DFT results

In the lab, V (bcc, Im-3m) shows a mean surface energy of 2.5 J/m². At the r2SCAN meta-GGA level, the (20-21) surface of hcp V (space group P63/mmc) shows a surface energy of 1.7 J/m². According to r2SCAN+rVV10, tetragonal In8Se(210) (space group No. 139) has a work function of 4.1 eV.